| Compound | Symmetry | System | Theory | Remark | Defect formation enthalpy ΔH_f [eV] |
|---|---|---|---|---|---|
| Sc2FeSiSn | C2/m | neutral Fe on the Si site (FeSi), 30-atom cell, chemical potentials of the pure elements | r2SCAN meta-GGA | doubtful: it includes the strain energy of another functional's geometry | 1.47 |